Calculated properties

Calculations on Sb solute atom at an N lattice site near the I2 SF on (0001) of InN [P63mc] (net charge 0 e) with PBEsol on r2SCAN geometries (remark: not checked against measurements) yield a segregation energy (on the site nearest the fault plane, negative if bound) of -0.170 eV.
Calculations on C substituting for Ga at the (110) antiphase boundary in GaP [F-43m] (translated along the interface relative to the ideal geometry, total charge +1) with PBEsol on rescaled r2SCAN geometries (VASP) (remark: not checked against measurements; the reference site may not be converged) yield a segregation energy (on the site nearest the fault plane, negative if bound) of -0.693 eV.
Calculations on Bi solute atom at an Hf lattice site near the I2 SF on (0001) of Hf [P63/mmc] with RPBE on r2SCAN geometries (remark: not checked against measurements) yield a segregation energy (on the site nearest the fault plane, negative if bound) of -0.575 eV.
Calculations on H interstitial at the (0001) I2 stacking fault in CdS [P63mc] (net charge +1 e) with PBEsol on r2SCAN geometries (remark: not checked against measurements) yield a segregation energy (on the lowest site in the fault, negative if bound, from the side of the polar fault on which the guest's energy is lower) of 0.009 eV and a segregation energy (on the lowest site near the fault, negative if bound, from the side of the polar fault on which the guest's energy is lower) of -0.009 eV.
Calculations on Al_Ag at the (111) intrinsic stacking fault in Ag [Fm-3m] with r2SCAN (VASP) (remark: not checked against measurements) yield a segregation energy (on the site nearest the fault plane, negative if bound) of -0.016 eV.
Calculations on substitutional Sn solute on the In site at a coherent (111) twin boundary in InP [F-43m] (rotation twin, q = +1) with HSE06 on r2SCAN geometries (VASP) (remark: not checked against measurements; uncertain by about 0.005 eV from the potential step across the fault) yield a segregation energy (on the site nearest the fault plane, negative if bound, from the side of the polar fault on which the guest's energy is lower) of 0.017 eV and a segregation energy (on the lowest site near the fault, negative if bound, from the side of the polar fault on which the guest's energy is lower) of -0.002 eV.
Calculations on Sn in place of one Si atom 1.5 Å below the Si-terminated IrSi(011) surface (axes b < a < c) with r2SCAN+rVV10 on rescaled rev-vdW-DF2 geometries (remark: the same calculation in rev-vdW-DF2 missed its lab check on pure metals; metastable, as the impurity lies lower away from the site; reference state: a whole plane shifted sideways, so it may depend on the slab's size) yield a segregation energy (from the like site 4.5 Å deep, negative if this site is favored) of 0.16 eV.
Calculations on Ge on Si's site at the intrinsic stacking fault on (111) in SiC [F-43m] (charge 0) with PBEsol on rescaled r2SCAN geometries (VASP) (remark: not checked against measurements) yield a segregation energy (on the site nearest the fault plane, negative if bound) of -0.006 eV and a segregation energy (on the lowest site near the fault, negative if bound) of -0.016 eV.